| Compound | Space group | System | Theory | Remark | Result |
|---|---|---|---|---|---|
| zirconium monogermanide (ZrGe) | Pnma | (210)-oriented surface | RPBE | on (210), O next to Zr, H to Ge and Zr | activation barrier Ea for dissociating gaseous H2O on the surface, calculated with the RPBE functional 0.13 eV; RPBE activation energy for H2O* dissociation 0.69 eV; DFT-RPBE transition state energy for dissociative chemisorption of H2O 0.13 eV; RPBE energy of H2O fragments coadsorbed on neighboring sites -0.36 eV |
| Pd16S7(111) | I-43m | - | RPBE | on the Pd side of (111), O next to Pd, H to S | activation barrier Ea for dissociating gaseous H2O on the surface, calculated with the RPBE functional 0.57 eV; RPBE activation energy for H2O* dissociation 1.08 eV; DFT-RPBE transition state energy for dissociative chemisorption of H2O 0.572 eV |
| Sn4Na3S8(001) | C2/m | - | RPBE | on the Na3SnS3 side of (001), O next to Sn, H to S | activation barrier Ea for dissociating gaseous H2O on the surface, calculated with the RPBE functional 0.29 eV; RPBE activation energy for H2O* dissociation 0.67 eV; DFT-RPBE transition state energy for dissociative chemisorption of H2O 0.29 eV; RPBE energy of H2O fragments coadsorbed on neighboring sites -0.12 eV |
| Co3Ir | Pm-3m | (111) surface | RPBE | on (111), O next to Co, H to Ir | activation barrier Ea for dissociating gaseous H2O on the surface, calculated with the RPBE functional 0.82 eV; DFT-RPBE transition state energy for dissociative chemisorption of H2O 0.82 eV |
| Zr2YN3(01-12) | P-3m1 | - | RPBE | on (01−12), with the saddle 0.35 eV below the gas | activation barrier Ea for dissociating gaseous H2O on the surface, calculated with the RPBE functional 0.00 eV |
| zinc-blende gallium mononitride(110) | - | - | RPBE | on (110), with the saddle 0.87 eV below the gas | activation barrier Ea for dissociating gaseous H2O on the surface, calculated with the RPBE functional 0.00 eV |
| Al2Ti5C3(0001) | R-3m | - | the study of a molecule's splitting in DFT (RPBE, on a path from the gas that only a learned potential relaxed) | on the Ti side of (0001) | activation barrier Ea for dissociating gaseous H2O on the surface, calculated with the RPBE functional 0.00 eV |
| Ti4ScN5(010) | Immm | - | RPBE | on (010), with the saddle 0.05 eV below the gas | activation barrier Ea for dissociating gaseous H2O on the surface, calculated with the RPBE functional 0.00 eV |